Q: What does optB88-vdW on rev-vdW-DF2 geometries give for an ordered monolayer of the alcohol C8H18O (R-OH → RO* + ½ H2, R = octyl) on unmodified tungsten (110) (4.04 molecules per nm², 2 per cell) (remark: this kind of calculation missed its lab check; such changes were mostly too negative; noisy by about 0.05 eV)?
A: The ΔΦ is -2.20 eV.

Task: estimate the LAK on r²SCAN geometries result for an O atom (bonded to 1 In, 1 Ga and 2 Zn at 1.94 to 2.35 Å) in amorphous indium gallium zinc oxide with an atomic ratio of In:Ga:Zn = 1:2:1 (defect-free, quenched sample 1) (remark: such values missed their lab check; a learned potential made the glass).
Answer: ¹⁷O quadrupolar coupling constant C_Q -2.36 MHz

Q: What does r²SCAN+rVV10 give for the band of the antisymmetric C-H stretch of CH3 bonded to Si (6 modes per cell) at the reacting site after the step O-H* + SiMe3(OEt) → O-SiMe3* + EtOH on OH-terminated amorphous SiO<sub>2</sub> (4.1 OH nm⁻²) (1.5 nm² cell) (remark: not checked against measurements; one small patch, and a learned potential made the glass; the product may have lower forms)?
A: The surface-normal component of the infrared intensity per cell is 11 km/mol.

Q: What does DFT-HSE06 give for substitutional As on the B site (AsB) in BN [#216] (charge +1, 1 unpaired electron) (remark: from a small supercell, whose images affect the defect strongly)?
A: The d(As–N) for the 3 closest N atoms is 1.76 angstrom, the force constant k of the As–N stretch (3 nearest N atoms) is 22.1 eV/Å², the distance between As and its 4th closest N neighbour is 1.83 angstrom and the As–N stretching force constant for the 4th nearest N atom is 15.3 eV/Å².